compound	symmetry	functional	lowest Γ-point phonon frequency excluding acoustic modes (imaginary reported as negative) [1/cm]
RbFeO6Cl	P312	r2SCAN	72.25
CsNa4Cl5	Immm	PET-OMat-S (machine-learned potential)	-68.30